Simulation summary

compound; space group; system; method; remark; threshold defect concentration (lowering the lattice thermal conductivity at 300 K by 10%) [cm⁻³]; threshold defect concentration (lowering the lattice thermal conductivity at 300 K by 50%) [cm⁻³]
gallium mononitride; -; Rh-on-Ga substitution (RhGa), charge state +2, free-carrier scattering neglected, directionally averaged; HSE06 (partly with r²SCAN force constants) + T-matrix and Boltzmann transport; "the same calculation in r2SCAN missed its lab check on dopants that give free carriers; the defect's scattering is probably a little low; from a small supercell, whose images affect the defect strongly"; 8.8e+18; 1.5e+20
diamond (carbon); -; Sb substitutional (SbC), uncharged, spin magnetic moment 1 μB; PBEsol (partly with r²SCAN force constants) + T-matrix and Boltzmann transport; "the same calculation in r2SCAN missed its lab check; leaves out scattering by the defect's spin or reorientation; rough, as its electronic state depends on the k-points; the force constants are rough; sensitive to a small gap between the defect's levels"; 1e+18; 1.7e+19
zinc-blende AlP; F-43m; Sn on Al's site, charge +1, no free-carrier scattering; r²SCAN + T-matrix and Boltzmann transport; "this method missed its lab check on dopants that give free carriers; the defect's scattering is probably a little low"; 3.4e+18; 7e+19
wurtzite AlN; P63mc; Ga on Al's site, neutral, averaged over directions; PBEsol (partly with r²SCAN force constants) + T-matrix and Boltzmann transport; the same calculation in r2SCAN missed its lab check; 7.6e+18; 1.2e+20